{"compound": "Pd7Bi", "space_group": "Fm-3m, #225", "method": "DFT (r2SCAN)", "real relative permittivity (n² − k²) at 633 nm": -12, "imaginary part of the relative permittivity at 633 nm": 25}
{"compound": "Nb2MoSb", "space_group": "Ama2, #40", "method": "DFT (r2SCAN)", "real relative permittivity (n² − k²) at 633 nm": 5.9, "imaginary part of the relative permittivity at 633 nm": 36}
{"compound": "VCrB", "space_group": "Cmcm", "method": "DFT (r2SCAN)", "real relative permittivity (n² − k²) at 633 nm": 9.4, "imaginary part of the relative permittivity at 633 nm": 34}
{"compound": "V2Ru3Ga", "space_group": "P4/mmm, #123", "method": "DFT (r2SCAN)", "real relative permittivity (n² − k²) at 633 nm": 25, "imaginary part of the relative permittivity at 633 nm": 43}
{"compound": "BaMgRhIn2", "space_group": "P4/mmm", "method": "DFT (r2SCAN)", "real relative permittivity (n² − k²) at 633 nm": 8.9, "imaginary part of the relative permittivity at 633 nm": 17}
{"compound": "Ba2Hg", "space_group": "I4/mmm, #139", "method": "r2SCAN+rVV10", "real relative permittivity (n² − k²) at 633 nm": -6.8, "imaginary part of the relative permittivity at 633 nm": 9.2}
{"compound": "FrPtTl", "space_group": "C2/m, #12", "method": "DFT (r2SCAN)", "real relative permittivity (n² − k²) at 633 nm": 2.5, "imaginary part of the relative permittivity at 633 nm": 12}
{"compound": "BaPt2GaGe", "space_group": "I4mm", "method": "DFT (r2SCAN)", "real relative permittivity (n² − k²) at 633 nm": -6.8, "imaginary part of the relative permittivity at 633 nm": 6.9}
{"compound": "ScPt3Ga2", "space_group": "P63/mmc", "method": "DFT (r2SCAN)", "real relative permittivity (n² − k²) at 633 nm": -0.20, "imaginary part of the relative permittivity at 633 nm": 12}
{"compound": "ZrFe4Ag", "space_group": "F-43m, #216", "method": "DFT (r2SCAN)", "real relative permittivity (n² − k²) at 633 nm": -4.9, "imaginary part of the relative permittivity at 633 nm": 22}
{"compound": "Sc4Ga2O", "space_group": "I4/mmm, #139", "method": "DFT (r2SCAN)", "real relative permittivity (n² − k²) at 633 nm": 0.12, "imaginary part of the relative permittivity at 633 nm": 15}
{"compound": "Fe2Sc2O7", "space_group": "Fd-3m, #227", "method": "r2SCAN+U", "real relative permittivity (n² − k²) at 633 nm": 4.1, "imaginary part of the relative permittivity at 633 nm": 3.3}
{"compound": "TiTa2Nb3", "space_group": "C2/m, #12", "method": "DFT (r2SCAN)", "real relative permittivity (n² − k²) at 633 nm": -5.0, "imaginary part of the relative permittivity at 633 nm": 11}
{"compound": "Nb2SeS3", "space_group": "R-3m, #166", "method": "r2SCAN+rVV10", "real relative permittivity (n² − k²) at 633 nm": 0.39, "imaginary part of the relative permittivity at 633 nm": 5.1}
{"compound": "V2MoMn3", "space_group": "P4/mmm, #123", "method": "DFT (r2SCAN)", "real relative permittivity (n² − k²) at 633 nm": 4.8, "imaginary part of the relative permittivity at 633 nm": 19}
{"compound": "Ag5As", "space_group": "Cmmm, #65", "method": "DFT (r2SCAN)", "real relative permittivity (n² − k²) at 633 nm": -11, "imaginary part of the relative permittivity at 633 nm": 15}